| Formula | Symmetry | Method | Result |
|---|---|---|---|
| LaGdH2I4 | P-6m2 | r2SCAN+rVV10 shifted to the HSE06 gap | long-wavelength refractive index 2.22; optical permittivity ε_opt 4.91; index of refraction n for 589 nm light 2.30; birefringence Δn at long wavelengths 0.015; birefringence value (Δn) at λ = 589 nm 0.021; Abbe's number 20 |
| MgV5O12 | P1 | r2SCAN+U shifted to the HSE06 gap | long-wavelength refractive index 2.48; optical permittivity ε_opt 6.15; index of refraction n for 589 nm light 2.92; birefringence Δn at long wavelengths 0.087; birefringence value (Δn) at λ = 589 nm 0.247; threshold energy for direct absorption of 1 per micrometer 2.09 eV |
| Rb6I5Br | C2/m | r2SCAN shifted to the HSE06 gap + spin-orbit coupling | long-wavelength refractive index 1.69; optical permittivity ε_opt 2.84; index of refraction n for 589 nm light 1.72; birefringence Δn at long wavelengths 0.000; birefringence value (Δn) at λ = 589 nm 0.000; Abbe's number 28 |
| RbUNbO6 | Imma | r2SCAN shifted to the HSE06 gap | long-wavelength refractive index 2.04; optical permittivity ε_opt 4.18; index of refraction n for 589 nm light 2.12; birefringence Δn at long wavelengths 0.044; birefringence value (Δn) at λ = 589 nm 0.052; Abbe's number 18 |
| alpha-Bi2O2(SeO3) | Aem2 | r2SCAN+rVV10 shifted to the HSE06 gap | long-wavelength refractive index 2.18; optical permittivity ε_opt 4.75; index of refraction n for 589 nm light 2.25; birefringence Δn at long wavelengths 0.065; birefringence value (Δn) at λ = 589 nm 0.074; Abbe's number 23 |
| KNiIrBr6 | P312 | r2SCAN+U+rVV10 shifted to the HSE06 gap | long-wavelength refractive index 1.99; optical permittivity ε_opt 3.97; index of refraction n for 589 nm light 2.07; birefringence Δn at long wavelengths 0.086; birefringence value (Δn) at λ = 589 nm 0.113; Abbe's number 16 |
| Tl2CuCl2F2 | Cmce | r2SCAN+rVV10 shifted to the HSE06 gap | long-wavelength refractive index 2.01; optical permittivity ε_opt 4.06; index of refraction n for 589 nm light 2.11; birefringence Δn at long wavelengths 0.160; birefringence value (Δn) at λ = 589 nm 0.252; threshold energy for direct absorption of 1 per micrometer 2.68 eV |
| C6H7Cl2N | P-1 | r2SCAN+rVV10 shifted to the HSE06 gap | long-wavelength refractive index 1.78; optical permittivity ε_opt 3.18; index of refraction n for 589 nm light 1.82; birefringence Δn at long wavelengths 0.302; birefringence value (Δn) at λ = 589 nm 0.330; Abbe's number 26 |
| rhodium sulphate | R-3 | r2SCAN shifted to the HSE06 gap | long-wavelength refractive index 1.94; optical permittivity ε_opt 3.77; index of refraction n for 589 nm light 2.01; birefringence Δn at long wavelengths 0.018; birefringence value (Δn) at λ = 589 nm 0.023; Abbe's number 17 |
| Sr2CuReO6 | C2/m | r2SCAN shifted to the HSE06 gap | long-wavelength refractive index 3.13; optical permittivity ε_opt 9.78; index of refraction n for 589 nm light 2.00; birefringence Δn at long wavelengths 0.272; birefringence value (Δn) at λ = 589 nm 0.569; threshold energy for direct absorption of 1 per micrometer 1.08 eV |
| Sr3Bi2Se6 | R-3m | r2SCAN+rVV10 shifted to the HSE06 gap | long-wavelength refractive index 2.93; optical permittivity ε_opt 8.58; index of refraction n for 589 nm light 3.56; birefringence Δn at long wavelengths 0.194; birefringence value (Δn) at λ = 589 nm 0.493; threshold energy for direct absorption of 1 per micrometer 1.87 eV |
| HoPaSi2O8 | I-4m2 | r2SCAN shifted to the HSE06 gap | long-wavelength refractive index 1.88; optical permittivity ε_opt 3.53; index of refraction n for 589 nm light 1.91; birefringence Δn at long wavelengths 0.068; birefringence value (Δn) at λ = 589 nm 0.073; Abbe's number 35 |
| YSi4B18C | C2/m | r2SCAN shifted to the HSE06 gap | long-wavelength refractive index 3.02; optical permittivity ε_opt 9.14; index of refraction n for 589 nm light 3.31; birefringence Δn at long wavelengths 0.102; birefringence value (Δn) at λ = 589 nm 0.145; threshold energy for direct absorption of 1 per micrometer 2.51 eV |
| Cs3ScNp2Se6 | C2/m | r2SCAN+rVV10 shifted to the HSE06 gap | long-wavelength refractive index 2.46; optical permittivity ε_opt 6.03; index of refraction n for 589 nm light 2.83; birefringence Δn at long wavelengths 0.320; birefringence value (Δn) at λ = 589 nm 0.636; threshold energy for direct absorption of 1 per micrometer 1.66 eV |
| Pr2H4S | R-3m | r2SCAN shifted to the HSE06 gap | long-wavelength refractive index 2.55; optical permittivity ε_opt 6.50; index of refraction n for 589 nm light 2.84; birefringence Δn at long wavelengths 0.179; birefringence value (Δn) at λ = 589 nm 0.377; threshold energy for direct absorption of 1 per micrometer 2.21 eV |
| C16H22O10Pb2 | P-1 | r2SCAN shifted to the HSE06 gap + spin-orbit coupling | long-wavelength refractive index 1.73; optical permittivity ε_opt 3.00; index of refraction n for 589 nm light 1.77; birefringence Δn at long wavelengths 0.142; birefringence value (Δn) at λ = 589 nm 0.155; Abbe's number 28 |
| LiHgGaF6 | P-31c | r2SCAN shifted to the HSE06 gap | long-wavelength refractive index 1.54; optical permittivity ε_opt 2.39; index of refraction n for 589 nm light 1.56; birefringence Δn at long wavelengths 0.005; birefringence value (Δn) at λ = 589 nm 0.006; Abbe's number 55 |
| Na2GaTiCl6 | P1 | r2SCAN+U+rVV10 shifted to the HSE06 gap | long-wavelength refractive index 1.85; optical permittivity ε_opt 3.41; index of refraction n for 589 nm light 1.92; birefringence Δn at long wavelengths 0.027; birefringence value (Δn) at λ = 589 nm 0.045; threshold energy for direct absorption of 1 per micrometer 2.60 eV |
| Ba2CuMo2F14 | C2/c | r2SCAN+U shifted to the HSE06 gap | long-wavelength refractive index 1.61; optical permittivity ε_opt 2.59; index of refraction n for 589 nm light 1.64; birefringence Δn at long wavelengths 0.018; birefringence value (Δn) at λ = 589 nm 0.027; threshold energy for direct absorption of 1 per micrometer 2.70 eV |
| bismuth pyrotitanate | Ima2 | r2SCAN shifted to the HSE06 gap | long-wavelength refractive index 2.41; optical permittivity ε_opt 5.80; index of refraction n for 589 nm light 2.52; birefringence Δn at long wavelengths 0.019; birefringence value (Δn) at λ = 589 nm 0.024; Abbe's number 17 |
| Cs2GeSe3 | C2/m | r2SCAN+rVV10 shifted to the HSE06 gap | long-wavelength refractive index 2.08; optical permittivity ε_opt 4.33; index of refraction n for 589 nm light 2.19; birefringence Δn at long wavelengths 0.142; birefringence value (Δn) at λ = 589 nm 0.176; Abbe's number 12 |
| caesium tetrabromozincate | Pnma | r2SCAN+rVV10 shifted to the HSE06 gap | long-wavelength refractive index 1.74; optical permittivity ε_opt 3.03; index of refraction n for 589 nm light 1.77; birefringence Δn at long wavelengths 0.014; birefringence value (Δn) at λ = 589 nm 0.015; Abbe's number 35 |
| EuFe2Br8 | C2/m | r2SCAN+U+rVV10 shifted to the HSE06 gap | long-wavelength refractive index 2.17; optical permittivity ε_opt 4.73; index of refraction n for 589 nm light 1.64; birefringence Δn at long wavelengths 0.615; birefringence value (Δn) at λ = 589 nm 0.810; threshold energy for direct absorption of 1 per micrometer 1.25 eV |
| K2Sm2PaSe6 | C2/m | r2SCAN+rVV10 shifted to the HSE06 gap | long-wavelength refractive index 2.20; optical permittivity ε_opt 4.86; index of refraction n for 589 nm light 2.44; birefringence Δn at long wavelengths 0.191; birefringence value (Δn) at λ = 589 nm 0.406; threshold energy for direct absorption of 1 per micrometer 2.08 eV |